Computed values

| Compound | Space group | Case | Functional | Remark | Result |
|---|---|---|---|---|---|
| aqueous-phase conversion of [Ge(OH)5]⁻ to [Ge(HO2)(OH)4]⁻ by H2O2 with release of H2O | - | ligand, in any protonation state: peroxide | ωB97M-V/SMD//B3LYP-D4 with 12 explicit outer waters plus a DLPNO-CCSD(T) correction found without them | not checked against measurements, and ωB97M-V/SMD's mean absolute error on binding constants is 1.8 log units | base-10 logarithm of the equilibrium constant at 25 °C 2.1 |
| Ti2AlN | P63/mmc, No. 194 | Co diffusion by exchange with a vacancy, Al-site substitutional–vacancy pair, vacancy also on the Al site | HSE06 on r2SCAN geometries | a hybrid on so coarse a k-mesh is unreliable in a metal | m_Co, lowest-energy state 1.95 μ_B |
| TiN(111) covered by 2/3 ML O + 1/3 ML OH, both on the N sites that continue the bulk lattice | - | surface Ti atom (bonded to 3 O, and to 2 Cl of the adsorbate; 1.0 Å above the adsorbate-free surface's top heavy atom) beside reacted Cl2 (split into 2 × Cl (on Ti)), 1.08 nm⁻² coverage | RPBE ΔSCF on r2SCAN+rVV10 geometries | its lab check passed, but had no case like this; an idealized termination; other products may be lower | Ti 2p3/2 binding energy shift relative to the substrate peak 1.17 eV |
| Si | - | B in an interstitial position, spin magnetic moments of 1 and 0 μB in charge states 0 and -1, respectively | DD-r2SCAN | one charge is never the lowest (negative U) | mass-weighted structural difference ΔQ = (Σ mi ΔR_i²)^½ between charge states 0 and -1 2.09 amu^½ Å; ΔR_max between charge states 0 and -1 0.25 angstrom |
| hafnium–platinum neutral-atom pair in isolation | - | pair energy minus the sum of the isolated-atom energies, lowest state found | scalar-relativistic MP2 | not checked against measurements; lacks spin-orbit coupling, which matters here | energy relative to the separated atoms at R = 1.1 Å 168.5 eV; energy relative to the separated atoms at R = 1.2 Å 101.2 eV; energy relative to the separated atoms at R = 1.3 Å 60.28 eV; energy relative to the separated atoms at R = 1.4 Å 34.70 eV; energy relative to the separated atoms at R = 1.5 Å 18.41 eV |
| amorphous mixed oxide of indium, gallium and zinc in the atomic proportions 1:3:6 | - | In atom (neighbours O at 2.07, 2.10, 2.21, 2.21 and 2.21 Å; nearest metal Ga at 3.01 Å; 4.43 Å from the defect) at an O vacancy (charge +1; the missing O was bonded to 1 Ga and 3 Zn; nearest metals Zn at 1.7 Å, Zn at 1.7 Å, Zn at 2.5 Å, Ga at 2.8 Å and Zn at 3.1 Å) | HSE06 on r2SCAN geometries | not checked against measurements; a learned potential made the glass; this method's Ga and In couplings were 30 to 70% too small in two measured radicals; the isotropic part lacks core polarization; this form is never the stable one in HSE06 | ¹¹⁵In Fermi contact hyperfine coupling 27.7 MHz; principal ¹¹⁵In hyperfine coupling constant of least magnitude 27.1 MHz; principal hyperfine parameter Aii of ¹¹⁵In (second largest in magnitude) 27.5 MHz; largest-magnitude principal value of the ¹¹⁵In hyperfine tensor 28.5 MHz |
| 4H-SiC(0001) with bilayer-height steps and H termination away from the reaction site | - | reaction SiH2Cl2(g) → SiHCl2* + H* (dissociative adsorption) at two neighbouring atoms of a step's edge (bare C and bare C), 2.62 nm² surface cell | r2SCAN+rVV10 | - | ZPE(TS) − ZPE(adsorbed state) -0.09 eV; ZPE correction to the apparent activation barrier, measured from the separated reactants -0.09 eV; ZPE correction to the adsorption energy of the unreacted adsorbed state 0.01 eV; ΔE_ZPE of the product state, referenced to the separated reactants 0.15 eV |
| gas-phase protolysis Ir(EtCp)(cod) + HI → Ir(cod)I + EtCpH | - | EtCpH: 1-ethylcyclopentadiene, cod: 1,5-cyclooctadiene | ωB97M-V//ωB97X-D3(BJ) | - | κ_Eckart (highest TS, 100 °C) 1; κ_Eckart (highest TS, 200 °C) 1; κ_Eckart (highest TS, 300 °C) 1; κ_Eckart (highest TS, 400 °C) 1 |
| AlSb | - | Zn in an interstitial position | DD-RSH-CAM | a lower state may be missing; spin-orbit coupling matters here, and is left out; this method missed its lab check | donor level (+/0) above Ev 0.74 eV; donor level (+/0) below Ec 1.05 eV |
| tetragonal (P42/nmc) Hf0.5Zr0.5O2 with Sr on 6.25% of the cation sites and compensating vacancies on 3.12% of the O sites | - | stress-free, one quasi-random Hf15Zr15Sr2O62 cell | r2SCAN+rVV10 | the tetragonal cell is distorted, and is tetragonal only on average | effective coordination number (ECN) of Sr 6.9; average bond length lav of Sr 2.470 angstrom; effective coordination number (ECN) of Hf 6.6; average bond length lav of Hf 2.129 angstrom; effective coordination number (ECN) of Zr 6.8; average bond length lav of Zr 2.156 angstrom |
| α-Al2O3 | R-3c | Ge on Al's site next to a vacancy of O, charge 0, spin 1/2, about C1 symmetry, nucleus: Al with 5 O at 1.85 to 1.97 Å, 2.91 Å from the atom with the most spin | r2SCAN on HSE06 geometries | the sign means little, as η is near 1 | e²qQ/h of ²⁷Al 1.88 MHz |
| the reaction SiI2N(CH3)2* → N(CH3)2* + SiI2* on Si-terminated TiSi(210) (axes b < c < a) | - | - | rev-vdW-DF2 | the barrier may be too low, as DFT didn't follow the whole path | transition-state N–Si bond length for the bond being broken 2.93 angstrom; magnitude of the imaginary frequency at the transition state in the rigid-slab approximation 62 1/cm; transition-state net Bader charge of the adsorbate -1.11 e; ZPE(TS) − ZPE(reactant state) -0.03 eV |
| polar orthorhombic HfO2 (space group 29) with cation-site Ca at 6.25% and compensating O vacancies on 3.12% of the O sublattice | - | (111) thin film under 0% epitaxial strain, equal biaxial, one Hf30Ca2O62 SQS supercell, single-domain, Cartesian 1 along the longest lattice vector of the polar cell, 3 along +P with fluorite as the zero of polarization | r2SCAN+rVV10 | not checked against measurements | substrate-clamped piezoelectric constant d33,f in the out-of-plane direction -1.78 pm/V |
| vacuum-separated ZrO2 (110) slab containing 6 cation planes and constructed from the tetragonal structure (space group P42/nmc) | - | Miller indices referred to a 3.6 × 3.6 × 5.2 Å cell, 1 HCl adsorbed per 26 Å² surface cell on each side | r2SCAN on r2SCAN+rVV10 geometries | not checked against measurements; the film left that phase as it relaxed, and what it became depends on the search; sensitive to the arrangement of H | absolute vacuum-level difference between the two surfaces 0.00 eV |
| gaseous InMe(OiPr) | - | name: isopropoxo(methyl)indium | ωB97M-V without VV10//ωB97X-D3(BJ) | not checked against measurements | isotropic static electronic polarizability 15.5 Å^3 |
| beryllium–sulfur neutral-atom pair in isolation | - | sign convention: + for a positive S end, state: lowest found | scalar-relativistic r2SCAN | - | μ(R = 0.7 Å) 0.77 D; μ(R = 0.8 Å) 0.36 D; μ(R = 0.9 Å) -0.75 D; μ(R = 1 Å) -2.23 D; μ(R = 1.1 Å) -3.31 D; μ(R = 1.2 Å) -3.90 D |
| the reaction Ta(CH3)(NH2)Cl2* → Ta(NH2)Cl2* + CH3* on N-terminated ε-TaN(10-11) | - | - | harmonic transition-state theory on RPBE//rev-vdW-DF2 | the barrier may be too low, as DFT didn't follow the whole path | log10 of the forward rate constant in s⁻¹ at 200 °C 7.0; log10 of the forward rate constant in s⁻¹ at 300 °C 8.0; log10 of the forward rate constant in s⁻¹ at 400 °C 8.8; base-10 logarithm of the per-site reverse rate constant in s⁻¹ at 300 °C and unit coverages 1.1 |
| amorphous In-Ga-Zn oxide (In:Ga:Zn = 2:1:1) | - | O atom (bonded to 3 In; 3.98 Å from the defect) at interstitial H (charge +1; as a hydroxyl; nearest metals In at 2.6 Å, Ga at 2.6 Å, In at 2.7 Å, Ga at 2.8 Å and In at 2.8 Å) | r2SCAN | such values missed their lab check; a learned potential made the glass | ¹⁷O quadrupolar coupling constant C_Q -2.77 MHz; quadrupole asymmetry parameter η 0.70 |
| Cu_Ir at the Σ5 (310)[001] STGB of CsCl-type IrAl | - | 1 solute atom per 0.85 nm² | RPBE | not checked against measurements | energy change on moving the solute from a substitutional site in bulk IrAl to the most stable segregation site -0.45 eV |
| oxygen vacancy near the a-Al2O3/a-InGa3Zn2O8 interface | - | z = 4.0 Å into a-InGa3Zn2O8 (z = 0 at interface 1), bonding neighbors: 2 Ga, 1 In | HSE06 | one site in one model; shallow levels aren't counted; a nearby site is lower; a lower state of another sort isn't counted; a lower structure may be missing | stable charge state q at EF = EV (amorphous InGa3Zn2O8) 2 e; stable charge q with the Fermi energy at the amorphous InGa3Zn2O8 conduction-band edge 0.00 e |
| Ga-Ta co-doped Pbcn Hf0.5Zr0.5O2 (12.5 cat.% Ga, 12.5 cat.% Ta) | - | relaxed lattice parameters and positions (zero stress), one Hf12Zr12Ga4Ta4O64 SQS, no configurational averaging | r2SCAN | not checked against measurements | calculated band gap Eg (counting any defect levels) 4.17 eV |
| gas-phase dissociative ionization e⁻ + Zr(OMe)4(OH2) → Zr(OMe)3(OH2)⁺ + OCH3 + 2 e⁻ | - | - | r2SCAN-D4//ωB97X-D3(BJ) | not checked against measurements | thermochemical threshold Eth(0 K) 9.21 eV |
| ZrNiAl-type HfRuP | - | - | PBEsol | not checked against measurements; the lattice has imaginary phonons at 295 K in one or more functionals | resistivity–mean free path product for transport along a, constant-λ approximation 33.2 ×10⁻¹⁶ Ω m²; product of bulk resistivity and electron mean free path for current along c, with constant mean free path 7.51 ×10⁻¹⁶ Ω m²; direction-averaged ρ₀λ product (constant mean free path approximation) 15.5 ×10⁻¹⁶ Ω m² |
| beta-Ga2O3 | C2/m | Ca on Ga's site, octahedral Ga site, charge -1 | r2SCAN | - | Ca self-force constant along the softest principal axis 10.7 eV/Å²; on-site force constant of Ca along the intermediate principal axis 16.4 eV/Å²; Ca self-force constant along the stiffest principal axis 17.8 eV/Å² |
| AuSn | P63/mmc, No. 194 | slip by 1/3[2-1-10] on the (01-12) plane, glide plane in the 1.50 Å interlayer gap | r2SCAN | - | slip vector magnitude 4.354 angstrom |
| InP (F-43m) with C on 3.12% of the P sites (6.1×10²⁰ cm⁻³) | - | periodic array of neutral dopants, at the undoped r2SCAN+rVV10 lattice, no spin-orbit coupling | TASK on r2SCAN geometries | the same calculation in HSE06 missed its lab check | calculated hole-induced band gap change in the pristine host (jellium model, equal carrier density) 0.015 eV; increase in the absorption threshold energy on adding the same number of holes to the undoped host in jellium 0.343 eV; optical effective mass m*_opt of the dopant-free host with as many holes and a uniform neutralizing background 0.500 m₀; bare plasma energy of the undoped host with the same number of holes in jellium 1.30 eV |
| a free-standing (100) film of 6 cation layers cut from cubic (fluorite, Fm-3m) CeO2 | - | with 1 H2O taken up on each face per 29 Å² cell | PBEsol on r2SCAN+rVV10 geometries | the same calculation in r2SCAN+rVV10 missed its lab check | surface energy (mean of both faces, relative to the crystal and free H2O at 0 K) 0.75 J/m2; ΔE per adsorbed H2O with respect to the clean film (negative when adsorption is favored) -1.627 eV |
| In-Zn-O in the amorphous phase (In:Zn at. ratio 5:1) | - | In atom (bonded to 5 O; to 6 O without the defect; 2.76 Å from the defect) at an O vacancy holding one H (charge +1; as H on metal; the missing O was bonded to 4 In and 1 Zn; nearest metals Zn at 1.9 Å, In at 2.4 Å, In at 2.6 Å, In at 2.8 Å and In at 2.8 Å) | r2SCAN | such values missed their lab check, which had only other elements; a learned potential made the glass | quadrupole coupling constant C_Q of ¹¹⁵In 218 MHz; quadrupole asymmetry parameter η 0.86 |
| GaAs | F-43m, No. 216 | ordered substitutional alloy with P occupying 1/8 of the As sites, charge-neutral Ga8As7P cell with F-43m symmetry, under [111] uniaxial tensile stress, remaining stresses zero | r2SCAN | - | d_min(Ga–P) at peak stress (neighbor pairs of the unstrained lattice) 2.4 angstrom; longest Ga-P distance at maximum stress among pairs that are neighbours in the undeformed lattice 2.81 angstrom; d_min(Ga–As) at peak stress (neighbor pairs of the unstrained lattice) 2.46 angstrom; longest Ga-As distance at maximum stress among pairs that are neighbours in the undeformed lattice 2.83 angstrom |
| a-Ta2O5 (4.7 OH/nm²) | - | reaction OH* + aniline → NHPh* + H2O, 10 Pa gas pressure, 1.27 nm² cell | transition-state theory on r2SCAN+rVV10 | this method missed its lab check on sticking probabilities; one patch of a glass that a learned potential made; the slab has a lower form | Arrhenius activation energy for reaction from the adsorbed state (250 °C) 1.24 eV; log10 of the pre-exponential factor for the reaction from the adsorbed state in s⁻¹ at 250 °C 12.6; log10 k_fwd (k_fwd in s⁻¹, adsorbed reactant) at 250 °C 0.7; lg(k_rev/s⁻¹), T = 250 °C 10.5; log10 of the reactive sticking coefficient at 250 °C -4.4 |
| polar orthorhombic (Pca21) Hf0.25Zr0.75O2 with Ce on 3.12% of the cation sites | - | stress-free, one quasi-random Zr24Hf7CeO64 cell | r2SCAN+rVV10 | - | effective coordination number (ECN) of Ce 6.7; average bond length lav of Ce 2.259 angstrom; effective coordination number (ECN) of Zr 6.8; average bond length lav of Zr 2.147 angstrom; effective coordination number (ECN) of Hf 6.8; average bond length lav of Hf 2.135 angstrom |
| gaseous GeH(vinyl)⁻ | - | doublet, anion of: hydrido(vinyl)germanium | ωB97X-D3(BJ) | - | distance between the central Ge atom and a coordinating H atom 1.618 angstrom; distance between the central Ge atom and a coordinating C atom 1.984 angstrom; carbon–germanium–hydrogen angle 94 ° |